Simulation summary

tetragonal TaNbIn (I4mm), (100) slab, film thickness 3.5 Å / N12 / calculated band gap 0.00 eV
W2S3Se (Imm2), neutral Se-on-W antisite (next to 4 S and 2 Se), 24-atom cell, from the pure elements / HSE06+D3(BJ) (remark: doubtful: it includes the strain energy of another functional's geometry) / formation energy E_f 6.26 eV
monoclinic bismuth orthoniobate (BiNbO₄) (C2/c), Mo_Nb defect, substituted fraction x = 1/4 / DFT-r2SCAN / substitution energy E_sub 3.11 eV
monoclinic Sc₃InAl₃N₇ (Cm), Mg_Sc defect (site 3 of 3), substituted fraction x = 1/9 / r2SCAN+rVV10 / substitution energy E_sub 3.32 eV
orthorhombic SrSn₂Te₃ (Pmc2₁), (110) slab, film thickness 8.0 Å / r2SCAN+rVV10 (remark: doubtful: it includes the strain energy of another functional's geometry) / E_surf 0.43 J/m2
Pd3Au7 (C2/m) / HISS / density of states within about 0.4 eV of the Fermi energy 0.230 states/eV per atom
Pt2AuCu (P63/mmc), Zn substituting for Cu, 25% Zn / DFT-HSE06 / density of states within about 0.4 eV of the Fermi energy 0.353 states/eV per atom
ζ′-Au₅Sn, Co_Sn defect, substituted fraction x = 1/4 / DFT-r2SCAN / cell spin magnetic moment 2.067 Bohr magnetons / maximum atom-resolved spin moment 2.099 Bohr magnetons
monoclinic Cd₂Sn₂As₃Sb (C2), Se_As defect (site 1 of 2), substituted fraction x = 1/12 / DFT (LDA) (remark: doubtful: it includes the strain energy of another functional's geometry) / substitution energy E_sub -0.23 eV
monoclinic FePt₂Ni (C2/m) / HSE12s (remark: doubtful: the cell isn't fully relaxed) / magnetic moment 1.40 μ_B/atom
delta-Pd₂Al₃, (101̄0) slab, film thickness 18.2 Å / v2-sregTM / work function 4.57 eV
tetragonal ScGeO (P4/nmm), N_O defect, substituted fraction x = 1/8 / MACE-MPA-0 (machine-learned potential) / substitution energy E_sub 3.72 eV
BaAg2 (P6/mmm), (11-20) surface, 7.2 Å film / DFT-HSE06 (remark: doubtful: it includes the strain energy of another functional's geometry) / E_surf 0.57 J/m2
MnNi5Sb (P4/mmm), Fe substituting for Mn, 1 in 4 / PBEsol+DMFT / largest lasting magnetic moment of any d shell in the paramagnetic regime 3.443 Bohr magnetons / largest instantaneous d-electron local moment 3.620 Bohr magnetons
tetragonal MgAg₂SnS₄ (P4̄2m), Cl_S defect, substituted fraction x = 1/16 / BLYP / cell spin magnetic moment 0.967 Bohr magnetons / maximum atom-resolved spin moment 0.285 Bohr magnetons
orthorhombic zirconium oxide (ZrO₂) (Pnma) / DFT-r2SCAN / median of the optical transition energies 8.833 eV
orthorhombic Sr₂AgCu₃Sb₄ (C222), Eu_Sr defect, substituted fraction x = 1/6 / PET-OMat-S (machine-learned potential) / substitution energy E_sub -0.04 eV
Cs2NaBiCl6 (Fm-3m), neutral Bi interstitial, 30-atom cell / DFT (LDA) (remark: doubtful) / cell spin magnetic moment 0.329 Bohr magnetons / maximum atom-resolved spin moment 0.128 Bohr magnetons
Ba₄PbAt₄, (001)-oriented film, thickness: approx. 11 Å, indexing: ordered cell, substitution: Cl for outermost At / DFT-r2SCAN / electron affinity 1.82 eV
WPd3, (100) film, about 9 Å thick ({0001} on the underlying hexagonal axes) / DFT-PBEsol / cell length a 4.785 Å / length of lattice vector b 5.381 Å / average nearest-neighbor distance ⟨dNN⟩ 2.637 Å / thickness excluding van der Waals radii 6.798 Å
Ga5Al2N7 (Imm2), As substituting for N (site 4 of 4), 14.3% As / DFT-PBEsol / calculated gap between the highest occupied and lowest unoccupied levels 0.000 eV
monoclinic Zn₂Pt₁₆Si₉ (Cm), middle pair / DFT-PBEsol / density of states within about 0.4 eV of the Fermi energy 0.260 states/eV per atom
tetragonal Mg₂PdNi (P4/mmm) / DFT-r2SCAN / cell length a 4.207 Å / c lattice constant 3.332 Å
orthorhombic Pd₃Ag₄ (Immm) / DFT-HSE06 / calculated band gap 0.00 eV